First-principles data

- MgZnHgO3 in No. 10, +2% strain along the [001] axis, no transverse cell relaxation: DFT-r2SCAN E(ε) − E(0) 5.354 meV atom⁻¹, stress along the uniaxial loading direction (positive for tension) 7.122 GPa
- Ba4Zr3PbO12 in No. 229, +1.6% strain applied along the [111] axis: SevenNet-l3i5 (machine-learned potential) E(ε) − E(0) 2.316 meV atom⁻¹, stress along the uniaxial loading direction (positive for tension) 2.969 GPa
- Si7C in No. 115, +1% biaxial strain parallel to (001), zero out-of-plane strain: MS1 E(ε) − E(0) 2.740 meV atom⁻¹, ⟨σ∥⟩ (tension positive) 2.549 GPa
- A15 V3Sn, under biaxial strain of -0.5% in the (001) plane: CHGNet 0.3.0 (machine-learned potential) E(ε) − E(0) 0.319 meV atom⁻¹, ⟨σ∥⟩ (tension positive) -0.668 GPa